First-principles data

Ca3Sn (space group Pm-3m) by r2SCAN-L -> electronic DOS in a window of about ±0.2 eV centered on the Fermi energy 0.525 states/eV per atom
rhombohedral KGeP (space group R3m) by PBEsol -> hole effective mass (harmonic mean over directions) 0.334 m_0, G$_{H}$ 27.06 GPa, E$_{VRH}$ 66.09 GPa, c$_{11}$ 89.27 GPa, c$_{12}$ 22.45 GPa
tetragonal Ni-Cu-Al compound NiCuAl$_{2}$ (space group P4/mmm) by AM05 (remark: without LO-TO splitting) -> maximum zone-center phonon frequency (no LO-TO splitting) 353 cm⁻¹
SrIrZn (space group P-6m2) by r2SCAN -> phonon resistivity ρ$_{ph}$ perpendicular to c at T = 300 K 5.621 micro-ohm cm, c-axis ρ$_{e}$-ph at 300 K 27.39 micro-ohm cm, electron-phonon mass enhancement parameter λ 0.142, mean free path of electrons at 300 K 23.46 nm
ScRhZnAu (space group Pmmm) by r2SCAN-L (remark: doubtful: it includes the strain energy of another functional's geometry) -> heat of formation -0.60 eV atom⁻¹
tetragonal magnesium scandium tin nitride (MgSc$_{2}$SnN$_{4}$) (space group I$\bar{4}$2m) by N12 -> mean electronic dielectric constant ε$_{∞}$ 6.175, static refractive index n(0) averaged over directions 2.485, birefringence Δn (n$_{e}$ − n$_{o}$) 0.008
MgYCu2 (space group P4/mmm) by PBEsol -> wavenumber of the lowest-lying optical phonon at the Brillouin zone centre (negative if imaginary) 107.9 cm⁻¹, phonon resistivity ρ$_{ph}$ perpendicular to c at T = 300 K 18.00 micro-ohm cm, c-axis ρ$_{e}$-ph at 300 K 15.79 micro-ohm cm, electron-phonon mass enhancement parameter λ 0.446, mean free path of electrons at 300 K 6.653 nm
orthorhombic barium strontium oxide (BaSrO$_{4}$) (space group Pmmm), (1,1) superlattice by r2SCAN -> static k value 11.1
hexagonal Ti$_{6}$SeO$_{5}$ (space group P$\bar{6}$2m) by LAK -> calculated bandgap 0.00 eV
rhombohedral scandium indium aluminum nitride (Sc$_{2}$InAlN$_{4}$) (space group R$\bar{3}$m), biaxially strained by +0.75% in the (0001) plane by r2SCAN+rVV10 -> calculated min. direct gap 2.557 eV
orthorhombic Au-Cu-In compound AuCu$_{3}$In$_{2}$ (space group Amm2) by HSE06 -> calculated bandgap 0.00 eV
CdSn (space group Pm-3m) by vdW-DF3-opt2 -> electronic DOS in a window of about ±0.2 eV centered on the Fermi energy 0.483 states/eV per atom, average Fermi velocity 12.17 10⁵ m/s
monoclinic Rb$_{2}$ThPbSeS$_{3}$ (space group Pm) by HSE06 -> wavenumber of the lowest-lying optical phonon at the Brillouin zone centre (negative if imaginary) 37.32 cm⁻¹
rhombohedral Ga$_{5}$N$_{4}$P (space group R3m) by r2SCAN -> heat of formation -0.44 eV atom⁻¹
monoclinic InAl$_{6}$Sb$_{3}$As$_{4}$ (space group C2/m) by r2SCAN (remark: without LO-TO splitting) -> maximum zone-center phonon frequency (no LO-TO splitting) 271 cm⁻¹
V6Mo3Al2Zn (space group Immm) by WC -> electronic DOS in a window of about ±0.4 eV centered on the Fermi energy 1.058 states/eV per atom
orthorhombic magnesium indium aluminum oxide (MgInAlO$_{4}$) (space group Imma) by SCAN0 -> calculated bandgap 5.43 eV
monoclinic InSCl (space group P2$_{1}$/m) by rVV10 (remark: doubtful: it relaxed to a cell whose proportions differ from the given one's by over 8%) -> average volume per atom 26.2 Å^3/atom
tetragonal calcium tin sulfide (Ca$_{3}$SnS$_{4}$) (space group P4/mmm) by LDA -> wavenumber of the lowest-lying optical phonon at the Brillouin zone centre (negative if imaginary) 61.39 cm⁻¹
orthorhombic Ti-Pb compound TiPb (space group Cmcm) by PET-MAD-S 1.6 (machine-learned potential) -> wavenumber of the lowest-lying optical phonon at the Brillouin zone centre (negative if imaginary) 69.92 cm⁻¹
monoclinic PtTeI$_{2}$ (space group P2$_{1}$/m) by r2SCAN+rVV10 -> d$_{avg}$ (I site to first-shell neighbours) 2.761 Å
cubic Re-Mn-Ga compound ReMn$_{2}$Ga (space group Fm$\bar{3}$m) by HSE12 (remark: doubtful: the cells may be in different spin or electronic states, so their differences needn't come from the stated change) -> electronic DOS in a window of about ±0.2 eV centered on the Fermi energy 0.186 states/eV per atom, average Fermi velocity 3.199 10⁵ m/s
rhombohedral sodium niobium selenide (NaNbSe$_{3}$) (space group R$\bar{3}$) by SevenNet-0+D3(BJ) (machine-learned potential) -> wavenumber of the lowest-lying optical phonon at the Brillouin zone centre (negative if imaginary) 39.46 cm⁻¹
Nd1 Pt3 Rh2 (space group Cmmm) by HSE06 -> calculated bandgap 0.00 eV
hexagonal strontium telluride (SrTe) (space group P6$_{3}$/mmc) by r2SCAN (remark: without LO-TO splitting) -> maximum zone-center phonon frequency (no LO-TO splitting) 165 cm⁻¹
tetragonal Ru-Cu-Al compound RuCu$_{4}$Al$_{5}$ (space group P4/mmm) by MACE-MPA-0 (machine-learned potential) -> wavenumber of the lowest-lying optical phonon at the Brillouin zone centre (negative if imaginary) 70.29 cm⁻¹
monoclinic AgGaP$_{2}$Se$_{4}$S$_{2}$ (space group C2) by rVV10 -> G$_{H}$ 13.35 GPa, E$_{VRH}$ 34.91 GPa, maximum phonon frequency at Γ (simulation cell) 496.9 cm⁻¹, formation energy referenced to the C2 phases of AgGaP$_{2}$S$_{6}$ and AgGaP$_{2}$Se$_{6}$ 2.067 meV per atom, ν$_{VRH}$ 0.308
monoclinic Be$_{2}$Zn$_{2}$SeS$_{3}$ (space group C2) by HSE06 -> calculated min. direct gap 3.868 eV, hole effective mass (harmonic mean over directions) 0.420 m_0
monoclinic Tl$_{2}$BiAsTe$_{4}$ (space group P2/m) by HISS -> average volume per atom 32.8 Å^3/atom
orthorhombic TiGe$_{3}$O$_{8}$ (space group C222) by PET-MAD-S 1.6 (machine-learned potential) -> mean κ$_{lat}$ (T = 300 K) 17.98 W/m·K, isotopically pure lattice thermal conductivity κ$_{pure}$ at 300 K, averaged over x, y and z 18.38 W/m·K
LaY2Cd (space group Pmm2) by PBEsol -> wavenumber of the lowest-lying optical phonon at the Brillouin zone centre (negative if imaginary) 66.57 cm⁻¹
tetragonal sodium magnesium antimonide (NaMgSb) (space group P4/nmm) by CAM-B3LYP -> calculated bandgap 4.19 eV